In$_2$TaVO$_8$ in Amm2, #38 was studied in DFT (PBEsol) (remark: doubtful: it includes the strain energy of another functional's geometry), where its energy of mixing from InVO4 and InTaO4 in the Cmcm structure equals 8.083 meV/atom.